Computed values

a vacant In site near the interface of Al2O3 with In-terminated InP(001) (IF 1, upper cation-terminated (001) InP face against Al2O3, depth 1.2 Å in InP, NN: 2 O, 2 P) was studied in r²SCAN (remark: one site in one model; one charge is only metastable; the same calculation in HSE06 missed its lab check), where its thermodynamic charge transition level ε(-1/-2) referenced to the InP valence band maximum equals 1.34 eV, its thermodynamic charge transition level ε(-1/-3) referenced to the InP valence band maximum equals 1.36 eV and its thermodynamic charge transition level ε(-2/-3) referenced to the InP valence band maximum equals 1.37 eV.